optB88-vdW predicts that a (110)-oriented surface of SnCoGe in F-43m, No. 216 (thickness t = 6.2 Å) has a work function of 4.49 eV. rVV10 predicts that P substituting for Sb in Sb2Se2Te in R-3m (1 in 14) has a calculated width of the largest electronic gap close to EF of 0.311 eV and a calculated E_LUMO − E_HOMO of 0.311 eV. rev-vdW-DF2 predicts that a (101)-oriented surface of Cu4Al in I4/m, No. 87 (thickness t = 9.2 Å) has a work function of 4.64 eV. Measurements on PuP (Fm-3m) find a saturation moment per atom of 0.385 μB (NaCl type, extrapolated to 0 K). BEEF-vdW gives rocksalt PuP a magnetization M of 2.50 μB/atom. PET-OMat-S (machine-learned potential) predicts that a neutral Ti-on-Al antisite in TiMo5Al2 in P-4m2 (32-atom cell, from the pure elements) has a ΔEf of 0.93 eV. PET-MAD-S 1.6 (machine-learned potential) predicts that Bi_Ta in L12 TaCo3 (substituted fraction x = 1/8) has an energy of substitution of 3.15 eV. r2SCAN gives Pd2AuCu2 in Cmcm, No. 63 a density ρ of 12.68 g cm⁻³, a mean nearest-neighbour (NN) spacing of 2.599 Å, a cell parameter a of 4.034 Å, a lattice constant b of 17.20 Å, a c of 4.052 Å and a mean nearest-neighbour (NN) distance of gold for a coordination number of 12 of 2.780 Å. r²SCAN+SOC predicts that CaZn4Ge3 in P4/mmm, No. 123 has a density of states within about 0.4 eV of the Fermi energy of 0.168 states/eV per atom. WC gives the (100) surface of RbK2OsO4 in I-4m2 (15.8 Å film) a maximum spin magnetic moment on a single atom of 0.663 Bohr magnetons. r²SCAN+rVV10 gives ordered Sn0.5Ge0.5SSe in P21/m, No. 11 a mh* (harmonic average over directions) of 0.577 m₀. r2SCAN gives Va_Sn× in Ti6PtSn2 in P-62m, No. 189 (supercell of 27 atoms) a density of states within about 0.4 eV of the Fermi energy of 1.094 states/eV per atom. LDA predicts that a (001)-oriented surface of ordered RuGe0.5Si0.5 in P21, No. 4 (thickness t = 14.3 Å) (remark: doubtful: it includes the strain energy of another functional's geometry) has a surface energy per unit area of 2.61 J/m^2. HSE06 predicts that S_Se× (site 1 of 7) in ordered ZnS0.125Se0.875 in R3m, No. 160 (48-atom host supercell, chemical potentials taken from the elemental phases) has a ΔEf of -0.16 eV. r²SCAN+D3(BJ) gives Te2Se in P63mc, No. 186 a cell parameter a of 4.073 Å, a c of 12.68 Å, a density ρ of 6.090 g cm⁻³, a mean nearest-neighbour (NN) spacing of 2.901 Å and a mean spacing of neighbouring layers of 6.341 Å. r2SCAN predicts that ordered Cd0.8Mg0.2Se0.1S0.1Te0.8 in P1, No. 1 has an electron effective mass of 0.12 m₀. PBEsol gives S_Cl (site 2 of 2) in RbCl in R3m, No. 160 (substituted fraction x = 1/14) an energy of substitution of 3.47 eV.